MnP-type ZrTe; r2SCAN+SOC; density of states within about 0.4 eV of the Fermi level: 0.443 states/eV per atom
ordered Ta0.5Nb0.5PtAu4 (C2/m), cell parameters taken from TaNbPt2Pd8; HSE06 hybrid DFT; density of states within about 0.4 eV of the Fermi level: 0.460 states/eV per atom
MnP-type PtGe; rev-vdW-DF2; density of states within about 0.4 eV of the Fermi level: 0.287 states/eV per atom
La6Al2CO (Fm-3m); HSE06 hybrid DFT; density of states within about 0.4 eV of the Fermi level: 0.390 states/eV per atom
Sc2TiZnN (P4/mmm); DFT-LDA; density of states within about 0.4 eV of the Fermi level: 0.580 states/eV per atom
Y2Cu2Sn (P2/m); HSE06 hybrid DFT; density of states within about 0.4 eV of the Fermi level: 0.552 states/eV per atom
AlB2-type TiB2; rVV10; density of states within about 0.4 eV of the Fermi level: 0.142 states/eV per atom
ScCoIr2B2 (Cccm), (010) biaxial strain, ε = +1%; DFT-LDA; density of states within about 0.4 eV of the Fermi level: 0.484 states/eV per atom
ZrTe3 (P21/m); HISS; density of states within about 0.4 eV of the Fermi level: 0.181 states/eV per atom
LiSe3S5 (P1); HSE06+D3(BJ); density of states within about 0.4 eV of the Fermi level: 0.204 states/eV per atom; energy of mixing from LiSe8 and LiS8 in the C2/m structure: 15.28 meV/atom
CaY2Zn2Au (I4mm); HSE06 hybrid DFT; density of states within about 0.4 eV of the Fermi level: 0.546 states/eV per atom
Fe2Pd7 (Fmmm); DFT (PBEsol); density of states within about 0.4 eV of the Fermi level: 0.852 states/eV per atom; spin polarisation near the Fermi level: -38.60 %; shear modulus (Hill average): 69.62 GPa; Young's modulus (Hill average): 186.8 GPa; largest spin moment on one atom: 3.227 μB; Poisson's ratio (Hill average): 0.341